{"formula": "C5 Ta2 W3", "sg": "#187", "case": "neutral carbon vacancy (V_{C}) (next to 6 Ta), 40-site supercell", "xc": "DFT (r2SCAN)", "density of states N(E) averaged over approximately E_F ± 0.4 eV [states/eV per atom]": 0.344}
{"formula": "Al1 Hf2 Mg1 Ni4(10-10) surface", "sg": "#164", "case": "10.7 Å thick layer", "xc": "DFT (r2SCAN)", "WF [eV]": 3.8}
{"formula": "CdCl2-type CdBr2", "sg": "R-3m", "case": "sheet, 3 layers", "xc": "PBEsol+D3", "ionization potential [eV]": 7.3}
{"formula": "ordered IrAsTe0.5Se0.5", "sg": "#4", "xc": "hybrid DFT (HSE06)", "lowest photon energy hν with α ≥ 10 μm⁻¹ [eV]": 2.587, "spectral reflectance at 589 nm [%]": 38.21, "589 nm refractive index": 4.237, "k (589 nm)": 0.017, "193 nm refractive index": 2.130, "k (193 nm)": 2.639}
{"formula": "AgInTiS3", "sg": "Cmcm", "case": "(010) surface, 15.1 Å film", "xc": "hybrid DFT (HSE06)", "ionization potential [eV]": 4.4}
{"formula": "As3 Be4 Na1", "sg": "#166", "case": "neutral sodium vacancy (V_{Na}), 32-site supercell", "xc": "hybrid DFT (HSE06)", "remark": "doubtful: the k-mesh, or the interpolation on it, may be too coarse", "calculated largest energy gap near the Fermi level [eV]": 0.971}
{"formula": "wurtzite InAs", "sg": "#186", "case": "bismuth incorporated on the indium sublattice (Bi_{In}), on 1 of 18 sublattice sites", "xc": "DFT (LDA)", "remark": "doubtful", "cell spin magnetic moment [Bohr magnetons]": 0.212, "largest on-site spin moment [Bohr magnetons]": 0.042}
{"formula": "Au1 In3 Rh2 Y3", "sg": "#157", "xc": "HISS", "density of states N(E) averaged over approximately E_F ± 0.4 eV [states/eV per atom]": 0.496}
{"formula": "Ge2 Lu2 Mg1(100) surface", "sg": "#127", "case": "10.6 Å thick layer", "xc": "DFT (PBEsol)", "WF [eV]": 3.2}
{"formula": "ScOI", "case": "Br substituting for I (2-fold site) in a sheet, 12.5% Br", "xc": "DFT (r2SCAN)", "calculated largest energy gap near the Fermi level [eV]": 2.311, "calculated electronic gap between occupied and empty levels [eV]": 2.311}
{"formula": "Ti3Nb2Al2", "sg": "R-3m", "xc": "rev-vdW-DF2", "remark": "doubtful: it includes the strain energy of another functional's geometry", "formation energy from the elements [eV atom⁻¹]": -0.2}
{"formula": "D022 TaNi3", "sg": "I4/mmm", "xc": "r2SCAN+rVV10", "density of states N(E) averaged over approximately E_F ± 0.2 eV [states/eV per atom]": 0.361, "average Fermi velocity [10⁵ m/s]": 4.546}
{"formula": "B1 Mo1", "sg": "#15", "case": "zirconium incorporated on the molybdenum sublattice (Zr_{Mo}), on 1 of 14 sublattice sites", "xc": "r2SCAN-L", "density of states N(E) averaged over approximately E_F ± 0.4 eV [states/eV per atom]": 0.430}
{"formula": "Y1 Zn4 Zr1", "sg": "#216", "case": "neutral yttrium vacancy (V_{Y}), 24-site supercell", "xc": "r2SCAN+SOC", "density of states N(E) averaged over approximately E_F ± 0.4 eV [states/eV per atom]": 0.744}
{"formula": "Ti2Rh", "sg": "I4/mmm", "case": "Nb substituting for Ti, 2.78% Nb", "xc": "DFT (PBEsol)", "density of states N(E) averaged over approximately E_F ± 0.4 eV [states/eV per atom]": 0.620}
{"formula": "orthorhombic Co2Si", "xc": "PBEsol+DMFT", "largest paramagnetic-state d-shell local moment at long times [Bohr magnetons]": 0.264, "max. instantaneous d moment [Bohr magnetons]": 1.397}
{"formula": "Ge2 La1 Mn1 Pd1(100) surface", "sg": "#119", "case": "4.2 Å thick layer", "xc": "PBEsol+DMFT", "largest paramagnetic-state d-shell local moment at long times [Bohr magnetons]": 3.555, "max. instantaneous d moment [Bohr magnetons]": 3.697}
{"formula": "ordered BaSe0.5Te0.5", "sg": "#123", "case": "neutral barium vacancy (V_{Ba}) (next to 4 Se and 2 Te), 32-site supercell", "xc": "DFT (PBEsol)", "remark": "doubtful: the moment doesn't fit the electron count, so bands are partly filled on this k-mesh", "cell spin magnetic moment [Bohr magnetons]": 1.76, "largest on-site spin moment [Bohr magnetons]": 0.202}
{"formula": "Pb1 Se1(11-20) surface", "sg": "#194", "case": "8.4 Å thick layer", "xc": "sX-LDA", "calculated minimum direct energy gap [eV]": 1.236, "experiment": "bulk Pb1 Se1 (rocksalt, Fm-3m): smallest direct gap 0.29 eV (300 K, direct)"}
{"formula": "B2 La1 O6 Sc1", "sg": "#148", "case": "yttrium incorporated on the lanthanum sublattice (Y_{La}), on 1 of 4 sublattice sites", "xc": "HISS", "calculated largest energy gap near the Fermi level [eV]": 7.583, "calculated electronic gap between occupied and empty levels [eV]": 7.583}
{"formula": "Ca2MgSe3", "sg": "Immm", "case": "(100) surface, 8.1 Å film", "xc": "PBEsol+D3(BJ)", "remark": "doubtful: it includes the strain energy of another functional's geometry", "specific surface energy [J/m^2]": 1.1}
{"formula": "Cl6 Cr1 Ti1", "case": "two-dimensional crystal", "xc": "PBEsol+SOC", "ionization potential [eV]": 5.2}
{"formula": "Ag2 Cu1 Sn1 Te4(100) surface", "sg": "#121", "case": "15.3 Å thick layer", "xc": "DFT (r2SCAN)", "specific surface energy [J/m^2]": 0.5}
{"formula": "Na2 Se4 Ta1 V1", "sg": "#187", "xc": "r2SCAN+D3(BJ)-ATM", "remark": "doubtful: it includes the strain energy of another functional's geometry", "formation energy from the elements [eV atom⁻¹]": -1.1}
{"formula": "Hf3NiGe2", "sg": "Pnma", "case": "(001) surface, 10.2 Å film", "xc": "DFT (PBEsol)", "density of states N(E) averaged over approximately E_F ± 0.2 eV [states/eV per atom]": 0.681}
{"formula": "Fe3 Pd2 Rh1(100) surface", "sg": "#65", "case": "3.8 Å thick layer", "xc": "PBEsol+SOC", "density of states N(E) averaged over approximately E_F ± 0.2 eV [states/eV per atom]": 1.167, "largest on-site spin moment [Bohr magnetons]": 3.100, "maximum absolute m_orb over all atomic sites [Bohr magnetons]": 0.075}
{"formula": "Rb2KRhCl6", "sg": "P-3m1", "case": "(10-10) surface, 12.1 Å film", "xc": "hybrid DFT (HSE06)", "ionization potential [eV]": 6.4}
{"formula": "Au1 Cr1 F6", "sg": "#148", "xc": "DFT (PBEsol)", "largest on-site spin moment [Bohr magnetons]": 1.603}
{"formula": "Fe1 Ru1 Te4", "sg": "#10", "case": "neutral tellurium vacancy (V_{Te}) (4-fold site), 24-site supercell", "xc": "hybrid DFT (HSE06)", "calculated largest energy gap near the Fermi level [eV]": 0.626, "calculated electronic gap between occupied and empty levels [eV]": 0.626}
{"formula": "Cu8 In3 Mg1", "sg": "#156", "xc": "DFT (r2SCAN)", "length of lattice vector a [Å]": 5.032, "c-axis length [Å]": 7.878}
{"formula": "CaScSe2", "sg": "R-3m", "case": "(10-10) surface, 3.4 Å film", "xc": "hybrid DFT (HSE06)", "density of states N(E) averaged over approximately E_F ± 0.2 eV [states/eV per atom]": 0.510}
{"formula": "wolframite-type GaTaO4", "case": "platinum incorporated on the gallium sublattice (Pt_{Ga}), on 1 of 4 sublattice sites", "xc": "DFT (PBEsol)", "remark": "doubtful: the moment doesn't fit the electron count, so bands are partly filled on this k-mesh", "cell spin magnetic moment [Bohr magnetons]": 0.561, "largest on-site spin moment [Bohr magnetons]": 0.254}